Simulation summary

- (3 0 1) AgAu8 surface (space group I4/mmm): DFT-r2SCAN energy of hydrogen adsorption with the regularized-restored SCAN (r²SCAN) functional 0.01 eV, E_ads of OOH (r2SCAN) 4.242 eV, difference in adsorption energy (H minus OOH) at the r2SCAN level -4.23 eV
- LaAu2In3 (space group C2/m): DFT-r2SCAN shear modulus μ 24 GPa, Young's modulus 66 GPa
- (0 1 3) Li3Zn2Ga9 surface (space group Immm): DFT-r2SCAN (remark: on (013), O next to Li, H to Ga) r2SCAN E_act for H2O_ads dissociation 0.38 eV, DFT-r2SCAN transition-state energy for bond cleavage in H2O -0.355 eV
- InGaSnO5 (space group Pnma): DFT-r2SCAN bulk elastic modulus 156 GPa